Computed values

AlRhCl6 in C2, No. 5
functional: rVV10
heat of formation: -1.30 eV per atom

AlIn3N3As in Cm, No. 8
functional: DFT-r2SCAN
heat of formation: -0.30 eV per atom

Ni5Mo in Cmmm, No. 65
functional: AM05
remark: doubtful: it includes the strain energy of another functional's geometry
heat of formation: -0.06 eV per atom

Sn2ZnMnO6 in R3, No. 146
functional: DFT-r2SCAN
heat of formation: -1.80 eV per atom

KNa3SiCN4 in Cm
functional: DFT-PBEsol
heat of formation: -0.27 eV per atom

HIrS2 in R3m, No. 160
functional: MACE-MPA-0 (machine-learned potential)
remark: doubtful: it relaxed to a cell whose proportions differ from the given one's by over 8%
heat of formation: -0.32 eV per atom

PtNaRbC2 in P3m1, No. 156
functional: DFT-r2SCAN
heat of formation: -0.14 eV per atom

Cd2MgPClI2 in Pm, No. 6
functional: DFT-r2SCAN
heat of formation: -0.92 eV per atom